Simulation summary

| Crystal | Space group | System | Functional | r²SCAN adsorption energy of F [eV] |
|---|---|---|---|---|
| lithium niobium oxide (LiNb₂O₄) | Pnnm | (0 1 0) surface plane | r2SCAN meta-GGA | -0.431 |